compound; space group; theory; surface energy [J/m2]
(0 0 1) BiScSe3 surface; P21/m, No. 11; r2SCAN+rVV10; 0.42